[r2SCAN] diamond cubic Si in Fd-3m, Ge on Si's site next to Pt on Si's site, net spin 1 μB at charge +1 and 0 μB at charge 0 (remark: the spin is unsure; the pair isn't bound at some charges; other motions may carry the capture; the carrier changes its orbital on the way; such barriers missed their lab check, and real ones can be far lower): Marcus capture barrier (electron capture at charge +1) = 0.30 eV